[r2SCAN] Cu2PtRh (C2/m): formation enthalpy = -0.07 eV per atom
[r²SCAN+rVV10] Br2CaI2Na2 (C2/m): electron DOS mass m_de = 0.89 m_e, N_C (300 K) = 2.1e+19 cm⁻³, E_CB2 − E_CB1 = 0.26 eV, m_h* = 1.3 m_e, density-of-states mass m_d* for holes = 2.6 m_e, N_v at 300 K = 1.1e+20 cm⁻³
[r2SCAN] C3Ga2N3Zr8 (P-3m1): nearest-neighbour bond length d(Zr–C) = 2.24 Å, nearest-neighbour bond length d(Zr–N) = 2.28 Å, nearest-neighbour bond length d(Zr–Ga) = 2.93 Å
[r2SCAN] CaCoMg14 (P-6m2): volume = 22.7 Å³ per atom